First-principles data

crystal  symmetry  functional  result
LaAsS<sub>3</sub>  Pna2<sub>1</sub>  r2SCAN  hole mass (along c) 0.46 m_e; hole mass (along b) 0.49 m_e; hole mass (along a) 0.65 m_e
K3Sn(HF2)F6  C2/c  r2SCAN  hole mass (along c) 5.5 m_e
calcium gallium phosphide (Ca<sub>3</sub>GaP<sub>3</sub>)  Cmce  r2SCAN  hole mass (along c) 0.48 m_e; hole mass (along b) 1.1 m_e; hole mass (along a) 1.2 m_e
C5H5CuN3O5  Pnma  r2SCAN+rVV10  hole mass (along a) 19 m_e; hole mass (along b) 28 m_e
radium lanthanum manganese oxide (Ra<sub>2</sub>La<sub>2</sub>Mn<sub>4</sub>O<sub>11</sub>)  Cmmm  r2SCAN+U  hole mass (along a) 0.30 m_e; hole mass (along c) 4.6 m_e
Fe<sub>3</sub>Ge<sub>2</sub>O<sub>8</sub>  P2<sub>1</sub>/c  r2SCAN+U  hole mass (at 14° from c) 32 m_e
potassium aluminum bromide (KAl<sub>2</sub>Br<sub>7</sub>)  P2<sub>1</sub>/c  r2SCAN+rVV10  hole mass (along b) 6.1 m_e; hole mass (along a) 6.8 m_e; hole mass (normal to the ab plane) 10 m_e
manganese aluminum chloride (MnAlCl<sub>5</sub>)  C2/c  r2SCAN+U+rVV10  hole mass (at 3° from c) 1.9 m_e; hole mass (at 3° from the normal to the bc plane) 16 m_e; hole mass (along b) 19 m_e